First-principles data

formula  space group  system  theory  electron work function [eV]
Zr₃Co₂Cu₃(101̄0) surface  P6̄2m  5.7 Å thick layer  DFT (r2SCAN)  3.77
Hf₄NiAl(1 0 1) surface  P4/mcc  8.1 Å thick layer  DFT (r2SCAN)  3.75